Calculated properties

At the DFT-r2SCAN level, Ag₂Pd₁₅La₂ [R3̄m] shows a R at λ = 450 nm of 55 %, a R at λ = 550 nm of 55 %, a R at λ = 633 nm of 55 % and a R at λ = 650 nm of 56 %. According to DFT-r2SCAN, Ag₄Y₃La [P4/mmm] has a formation enthalpy of -0.31 eV/atom. At the DFT-r2SCAN level, MnNi₂Se₄ [C2/m] shows a net magnetic moment μ of 0.00 μB per atom. At the r2SCAN+U+rVV10 level, Fe2PtI8 [C2/m] shows an iron electric field gradient (Vzz) of 6.78 ×10²¹ V/m² and an asymmetry parameter η of the Fe EFG tensor of 0.67. According to DFT-r2SCAN, Pt₂RhHf [P4/mmm] has a bare intraband plasma frequency ħω_p of 4.64 eV, a minimum unscreened ħω_p over polarizations of 4.54 eV, a lowest volume plasmon energy Ep of 13.30 eV, a fraction of incident sunlight absorbed by an opaque specimen of 46 %, a daylight transmission at 10 nm thickness of 20 % and a width of the photon-energy range with hyperbolic dispersion of 0.00 eV. According to r2SCAN+rVV10, BaPt(CN)₄·4H₂O [C2/c] has an energy above the hull (EAH) of 151 meV atom⁻¹, a cohesive energy per atom of 4.74 eV/atom, a theoretical density of 3.34 g/cm³ and a spin-orbit-corrected formation energy per atom of -0.716 eV/atom. In the lab, BaPt(CN)4·4H2O (C2/c) shows a density of 3.05 g/cm³. At the r2SCAN+rVV10 shifted to the HSE06 gap level, ZrNp₂Cs₂Se₆ [C2/m] shows a n (E ∥ b, λ = 589 nm) of 1.76, a real part of the refractive index for E ∥ a at 589 nm of 1.99 and a refractive index n for 589 nm light polarised normal to (001) of 2.37. According to DFT-r2SCAN, Co₃Sc₂ [Immm] has a density of states at the Fermi energy of 0.61 per eV per atom. According to r2SCAN + spin-orbit coupling, AgLuO₂ [P6₃/mmc] has a r2SCAN band gap with spin-orbit coupling of 2.47 eV. According to r2SCAN + spin-orbit coupling, KF₃ [P2₁2₁2₁] has a spin-orbit-induced spin splitting in the valence band of 0.00 meV and a conduction-band spin splitting Δc of 0.00 meV. At the DFT-r2SCAN level, KY(CN2)2 [Pbcn] shows a density of states effective mass for electrons of 1.5 m_0, a Nc at 300 K of 4.4e+19 per cm³, an energy separation between the two lowest conduction bands of 0.04 eV, a valence-band hole effective mass of 4.3 m_0, a valence band DOS mass of 7.6 m_0 and an effective density of states in the valence band at 300 K of 5.3e+20 per cm³. At the r2SCAN+rVV10 shifted to the HSE06 gap level, C14H15NO7 [P21] shows a real part of the refractive index at 589 nm with the electric field 42° off the a axis of 1.58, a n (E ∥ b, λ = 589 nm) of 1.78 and a refractive index at 589 nm at 48° to the c axis of 1.99. According to r2SCAN + spin-orbit coupling, YLiSe₂ [R3̄m] has a spin-orbit split-off energy of 0.42 eV, a spin-orbit-induced spin splitting in the valence band of 0.00 meV, a coefficient α of the SOC-induced valence-band spin splitting of 0.00 eV Å, a conduction-band spin splitting Δc of 0.00 meV and a CB spin-splitting coefficient α of 0.00 eV Å. According to DFT-r2SCAN, Sn₄Pd₄La₃ [Immm] has a formation enthalpy of -0.89 eV/atom. At the DFT-r2SCAN level, Al₅AuPtCa [Imm2] shows an elastic stiffness constant C44 of 48.2 GPa, an elastic stiffness constant C55 of 52.0 GPa and an elastic stiffness constant C66 of 55.9 GPa. At the DFT-r2SCAN level, TiNb2Ga4 [I4/mmm] shows a Ga 4p orbital occupancy per atom of 2.2 and a normalized first moment of the occupied Ga 4p projected density of states about EF of -3.44 eV. At the r2SCAN+rVV10 level, W3MoSe6S2 [P3m1] shows an electron eff. mass (ab plane) of 0.29 m_0. According to DFT-r2SCAN, K2GeCl4F2 [C2/m] has a mean atoms-in-molecules (AIM) charge on K of 0.89 e, a mean atoms-in-molecules (AIM) charge on Ge of 2.28 e, a mean atoms-in-molecules (AIM) charge on Cl of -0.64 e and a mean atoms-in-molecules (AIM) charge on F of -0.75 e. At the r2SCAN+rVV10 level, SnAg₂Se₂S [Cmc2₁] shows a bulk elastic modulus of 48 GPa. According to r2SCAN shifted to the HSE06 gap, CaNaF₃ [Pnma] has a refractive index extrapolated to infinite wavelength of 1.39, an optical permittivity ε_opt of 1.93, a refractive index at a wavelength of 589 nm of 1.40, a double refraction at long wavelengths of 0.006, a birefringence (λ = 589 nm) of 0.006 and an Abbe number (νd) of 97. According to DFT-r2SCAN, Ag8Zn2In [C2/m] (remark: metallic, and in good metals electrons carry most of the heat) has a ratio of bulk to shear moduli (K/G) of 3.80, a speed of sound (longitudinal) of 3.70 km s⁻¹, a vt of 1.63 km s⁻¹, an average sound velocity of 1.84 km s⁻¹, a Debye characteristic temperature of 213 K and a minimum lattice thermal conductivity of 0.58 W/(m·K). According to r2SCAN+rVV10, OsLiNaBr₆ [P3̄1c] has a formation enthalpy of -0.88 eV/atom. According to r2SCAN+rVV10, K3NaCe3S8 [R-3m] has a calculated Eg (direct) of 1.10 eV. At the DFT-r2SCAN level, HfGaGe [Cmcm] shows a density of states at the Fermi energy of 0.36 per eV per atom.